Calculated properties

When La3Rh2Ge7 in Cmmm is calculated with r²SCAN, the ΔE<sub>f</sub> is -0.8 eV per atom.

When In1 Mg3 Rh1 in Cmcm is calculated with r²SCAN, the ΔE<sub>f</sub> is -0.4 eV per atom.

When Li3 Mn1 O6 Pt1 in C2 is calculated with r²SCAN, the ΔE<sub>f</sub> is -1.6 eV per atom.

When Mn2 O6 Ra1 Sr1 in P6<sub>3</sub>/mmc is calculated with r2SCAN+U, the ΔE<sub>f</sub> is -2.5 eV per atom.

We ran r²SCAN on Ag5Ge2O6 in P-31m and found that its ΔE<sub>f</sub> is -0.8 eV per atom.

We ran r²SCAN on Cu2 Pd1 Y8 in C2/m and found that its ΔE<sub>f</sub> is -0.2 eV per atom.

We ran r²SCAN on Co8 Si1 in I4/mmm and found that its ΔE<sub>f</sub> is -0.1 eV per atom.

We ran r2SCAN+U on Ac1 As1 O6 V1 in P312 and found that its ΔE<sub>f</sub> is -2.6 eV per atom.

When Br1 K2 O1 Rb1 in P4/mmm is calculated with r2SCAN+rVV10, the ΔE<sub>f</sub> is -1.5 eV per atom.

When Fe1 Hf2 Sb1 in P2<sub>1</sub>/m is calculated with r²SCAN, the ΔE<sub>f</sub> is -0.3 eV per atom.

We ran r2SCAN+rVV10 on Ac1 I6 K2 Rb1 in R3 and found that its ΔE<sub>f</sub> is -1.7 eV per atom.

When CaPd5In2 in I4/mmm is calculated with r²SCAN, the ΔE<sub>f</sub> is -0.6 eV per atom.

When B1 Mn1 O1 P1 in Pmc2<sub>1</sub> is calculated with r²SCAN, the ΔE<sub>f</sub> is -1.0 eV per atom.

When Al1 C4 Ti6 in Cmcm is calculated with r²SCAN, the ΔE<sub>f</sub> is -0.8 eV per atom.

When Hf4 Ir3 Mo1 in I4/mmm is calculated with r²SCAN, the ΔE<sub>f</sub> is -0.9 eV per atom.

When Cu1 H4 O6 P2 in P2<sub>1</sub>/c is calculated with r²SCAN, the ΔE<sub>f</sub> is -1.4 eV per atom.

When Y8Sb4AsSe3 in R-3m is calculated with r2SCAN+rVV10, the ΔE<sub>f</sub> is -1.7 eV per atom.

We ran r²SCAN on FeCo2Rh9 in P4/mmm and found that its ΔE<sub>f</sub> is 0.0 eV per atom.

When Bi2 O1 Sr3 in Cmcm is calculated with r2SCAN+rVV10, the ΔE<sub>f</sub> is -1.7 eV per atom.

When C<sub>30</sub>H<sub>32</sub>N<sub>4</sub>O<sub>2</sub>S<sub>2</sub> in P-1 is calculated with r2SCAN+rVV10, the ΔE<sub>f</sub> is -0.1 eV per atom.

When Au1 Ce1 H1 Si1 in P-3m1 is calculated with r²SCAN, the ΔE<sub>f</sub> is -0.7 eV per atom.

We ran r²SCAN on Fe5 Mo1 V6 in Immm and found that its ΔE<sub>f</sub> is -0.1 eV per atom.

When Cs3Ba2US6 in C2/m is calculated with r2SCAN+rVV10, the ΔE<sub>f</sub> is -1.9 eV per atom.

We ran r²SCAN on Co1 Pd12 Zn3 in P4/mmm and found that its ΔE<sub>f</sub> is -0.2 eV per atom.

We ran r2SCAN+rVV10 on C14H8Cl2N2O2 in P21/c and found that its ΔE<sub>f</sub> is -0.1 eV per atom.

When Ra2PuSnO6 in Fm-3m is calculated with r²SCAN, the ΔE<sub>f</sub> is -2.8 eV per atom.

When Bi1 Sb4 Y5 in Immm is calculated with r2SCAN+rVV10, the ΔE<sub>f</sub> is -1.4 eV per atom.

When Ir3 La6 Ni1 in P2<sub>1</sub>/m is calculated with r²SCAN, the ΔE<sub>f</sub> is -0.6 eV per atom.

We ran r2SCAN+rVV10 on Br5 Cs2 I1 Nb1 in I4mm and found that its ΔE<sub>f</sub> is -1.5 eV per atom.

When FePtAs6 in C2/m is calculated with r²SCAN, the ΔE<sub>f</sub> is -0.3 eV per atom.

We ran r2SCAN+rVV10 on Ag1 Er1 Ra1 Te3 in Cmcm and found that its ΔE<sub>f</sub> is -1.4 eV per atom.

We ran r²SCAN on Hf2 In1 Ti3 in Pmc2<sub>1</sub> and found that its ΔE<sub>f</sub> is 0.0 eV per atom.